Computed values

| Formula | Symmetry | Theory | Remark | ΔE_mix vs. I4/mmm La2O2Te and I4/mmm La2S2Te [meV atom⁻¹] |
|---|---|---|---|---|
| La2OSTe | I-4m2 | PBEsol | doubtful: the cell and its end members may not have kept one structure | 274.4 |